Computed values

GeBiSbS4 (R3m), (0001)-plane biaxial strain: +1%
functional: rev-vdW-DF2
perpendicular strain ε_⊥ along the (0001) normal: -1.101 %

NbSi5C3Ge3 (P3m1), +3.6% biaxial strain in the (0001) plane
functional: PBE
perpendicular strain ε_⊥ along the (0001) normal: -2.498 %

Co3NiGeSi3 (R3), -2% biaxial strain in the (0001) plane
functional: PBEsol
perpendicular strain ε_⊥ along the (0001) normal: 1.719 %

ordered Mg0.5Zn0.5O (R3m), (0001)-plane biaxial strain: +1.2%
functional: r²SCAN
perpendicular strain ε_⊥ along the (0001) normal: -0.857 %